DFT results

[transition-state theory on r2SCAN+rVV10 (no better than guessing on published processes)] Si(100)-(2×1), with one OH and one H on each dimer, and every OH on the same side of the row versus amorphous HfO2 with 6.7 OH per nm², initial uptake of MoO2Cl2 after the inhibitor butanethiol (100 Pa; a full layer wherever it stays), under 10 Pa of precursor (remark: this method missed its lab check on sticking probabilities; first steps on ideal surfaces, not a film's selectivity; one patch of a glass that a learned potential made; the limits are for a further step that takes 1 s or no time; this approach missed its lab check on selectivity): lower limit of log10 of the uptake rate on hydroxylated Si over that on HfO2 (250 °C) = -2.6, upper limit of log10 of the uptake rate on hydroxylated Si over that on HfO2 (250 °C) = 0.9